Computed values

LaNiGa3 in I-4m2 / r²SCAN / formation energy from the elements -0.59 eV per atom
tetragonal ZrFePt2 in I4/mmm, No. 139 / r²SCAN / formation energy from the elements -0.79 eV per atom
tetragonal CsK2SbS4 in I-42m, No. 121 / r²SCAN+rVV10 / formation energy from the elements -1.04 eV per atom
triclinic TlUH2F8 in P-1, No. 2 / r²SCAN+rVV10 / formation energy from the elements -2.80 eV per atom
orthorhombic Ba2MnInSe5 in Cmc2_1, No. 36 / r²SCAN+rVV10 / formation energy from the elements -1.44 eV per atom
orthorhombic Li2TlPuCl8 in Cmmm, No. 65 / r²SCAN+rVV10 / formation energy from the elements -1.80 eV per atom
orthorhombic CaMgGa6 in Pmm2, No. 25 / r²SCAN / formation energy from the elements -0.20 eV per atom
Ce2TiTaN5 in Cmc21 / r²SCAN / formation energy from the elements -1.64 eV per atom
BaAuBi2 in Cmcm / r²SCAN+rVV10 / formation energy from the elements -0.63 eV per atom
triclinic Cr2Am(P2O7)2 in P-1, No. 2 / r²SCAN+U / formation energy from the elements -2.59 eV per atom
monoclinic Y6GeAs5 in C2/m, No. 12 / r²SCAN / formation energy from the elements -1.63 eV per atom
Sr2Cu5Zn5 in Pmmm / r²SCAN / formation energy from the elements -0.16 eV per atom
orthorhombic Ca3Pt2Sn7 in Cmmm, No. 65 / r²SCAN / formation energy from the elements -0.58 eV per atom
monoclinic CoAmO3 in C2/m, No. 12 / r²SCAN+U / formation energy from the elements -2.15 eV per atom
LaMg2PtSn in I4mm / r²SCAN / formation energy from the elements -0.78 eV per atom
cubic Sc4Rh12P in Im-3m, No. 229 / r²SCAN / formation energy from the elements -0.76 eV per atom
Nb4ZnC2S in P-6m2 / r²SCAN / formation energy from the elements -0.68 eV per atom
tetragonal Mn2Co2NiRhAl2 in P-4m2, No. 115 / r²SCAN / formation energy from the elements -0.54 eV per atom
tetragonal TlICl in I4/mmm, No. 139 / r²SCAN+rVV10 / formation energy from the elements -0.80 eV per atom
tetragonal YPdGa6 in P4/mmm, No. 123 / r²SCAN / formation energy from the elements -0.47 eV per atom
CaNi5Si2 in Immm / r²SCAN / formation energy from the elements -0.46 eV per atom
tetragonal Hf2CuAg3 in P4mm, No. 99 / r²SCAN / formation energy from the elements 0.00 eV per atom
Au2AgSn in Fm-3m / r²SCAN / formation energy from the elements -0.03 eV per atom
monoclinic ZrMnSb2 in C2/m, No. 12 / r²SCAN / formation energy from the elements -0.44 eV per atom
orthorhombic NiRh2Ir in Pmmm, No. 47 / r²SCAN / formation energy from the elements 0.01 eV per atom
Sr3Pd2Ga2 in Pbcm / r²SCAN / formation energy from the elements -0.65 eV per atom
rhombohedral ordered PbZr0.6Ti0.4O3 in R3m, No. 160 / r²SCAN / formation energy from the elements -2.63 eV per atom
triclinic ordered Rb0.5Li0.5HgF4 in P-1, No. 2 / r²SCAN / formation energy from the elements -1.88 eV per atom
orthorhombic HfFeCo in Imma, No. 74 / r²SCAN / formation energy from the elements -0.27 eV per atom
monoclinic HgBiSb in C2/m, No. 12 / r²SCAN+rVV10 / formation energy from the elements 0.05 eV per atom
monoclinic RbLaCuO3 in C2/m, No. 12 / r²SCAN+U / formation energy from the elements -2.24 eV per atom
HfNiAl4 in Cmcm / r²SCAN / formation energy from the elements -0.45 eV per atom